HSE06 hybrid DFT gives a complex of a gallium-on-aluminum substitution and a magnesium-on-aluminum substitution (Ga(Al)–Mg(Al)) in θ-Al2O3 (charge 0, spin 1/2, on the Al site with 4 O at a mean 1.77 Å and the Al site with 6 O at a mean 1.93 Å, about C1 symmetry, nucleus: O with 2 Al at 1.72 to 1.73 Å and 1 Mg at 1.96 Å, 2.87 Å from the atom with the most spin) (remark: HSE06, which gave the structure, may spread the hole too far) a ¹⁷O isotropic hyperfine coupling constant of -5.00 MHz, an anisotropic part b of the ¹⁷O hyperfine interaction (A∥ = a_iso + 2b) of -5.82 MHz, an oxygen-17 quadrupole coupling constant (QCC) of 3.00 MHz, an electric field gradient asymmetry parameter of 0.30, a net spin within the atom's Voronoi cell of 0.032 electrons and an atomic s spin population ρs (PAW sphere) of 0.001 electrons.

DD-PBE0 on HSE06 geometries gives a complex of a nitrogen-on-oxygen substitution and a scandium-on-hafnium substitution (N(O)–Sc(Hf)) in baddeleyite-type HfO2 (charge +1, spin 1/2, on the O site with 3 Hf at a mean 2.08 Å, about C1 symmetry, nucleus: O with 1 N at 1.39 Å, 2 Hf at 2.25 to 2.26 Å and 1 Sc at 2.26 Å, 1.39 Å from the atom with the most spin) a ¹⁷O isotropic hyperfine coupling constant of -11.3 MHz, an anisotropic part b of the ¹⁷O hyperfine interaction (A∥ = a_iso + 2b) of -21.0 MHz, an oxygen-17 quadrupole coupling constant (QCC) of -11.7 MHz and a net spin within the atom's Voronoi cell of 0.113 electrons.

PBEsol on HSE06 geometries predicts that a complex of a nitrogen-on-oxygen substitution and a niobium-on-zirconium substitution (N(O)–Nb(Zr)) in monoclinic ZrO2 in P21/c (charge -1, spin 1/2, on the O site with 4 Zr at a mean 2.21 Å, about C1 symmetry, nucleus: O with 2 Zr at 2.03 to 2.07 Å and 1 Nb at 2.12 Å, 2.12 Å from the atom with the most spin) has a ¹⁷O isotropic hyperfine coupling constant of 2.33 MHz, an anisotropic part b of the ¹⁷O hyperfine interaction (A∥ = a_iso + 2b) of -1.61 MHz, an oxygen-17 quadrupole coupling constant (QCC) of 0.90 MHz and a net spin within the atom's Voronoi cell of 0.018 electrons.

r²SCAN on HSE06 geometries predicts that a cadmium-on-magnesium substitution (Cd(Mg)) in B1 MgO (charge +1, spin 1/2, about D2h symmetry, nucleus: O with 5 Mg at 2.03 to 2.12 Å and 1 Cd at 2.22 Å, 3.08 Å from the atom with the most spin, mean of 2 alike) (remark: in a test radical the isotropic part was over 25% off the all-electron value) has a ¹⁷O isotropic hyperfine coupling constant of 4.45 MHz and an anisotropic part b of the ¹⁷O hyperfine interaction (A∥ = a_iso + 2b) of -0.61 MHz.

HSE06 hybrid DFT gives a tantalum-on-hafnium substitution (Ta(Hf)) in ordered Hf0.5Zr0.5O2 in Pc (polar orthorhombic phase, Hf and Zr in alternate (001) planes, charge 0, spin 1/2, about C1 symmetry, nucleus: O with 1 Ta at 2.04 Å, 1 Zr at 2.14 Å and 1 Hf at 2.15 Å, 2.04 Å from the atom with the most spin) a ¹⁷O isotropic hyperfine coupling constant of 4.03 MHz, an anisotropic part b of the ¹⁷O hyperfine interaction (A∥ = a_iso + 2b) of -3.79 MHz, an oxygen-17 quadrupole coupling constant (QCC) of 2.68 MHz, an electric field gradient asymmetry parameter of 0.19, a net spin within the atom's Voronoi cell of 0.041 electrons and an atomic s spin population ρs (PAW sphere) of -0.001 electrons.

PBEsol on HSE06 geometries gives Hf on Ge's site next to a vacancy of O in α-quartz GeO2 in P3121 (charge +1, spin 1/2, about C1 symmetry, nucleus: O with 2 Ge at 1.74 Å, 4.43 Å from the atom with the most spin) (remark: this charge is never the stable one) a ¹⁷O isotropic hyperfine coupling constant of -10.8 MHz, an anisotropic part b of the ¹⁷O hyperfine interaction (A∥ = a_iso + 2b) of -1.30 MHz, an oxygen-17 quadrupole coupling constant (QCC) of -7.38 MHz and a net spin within the atom's Voronoi cell of 0.009 electrons.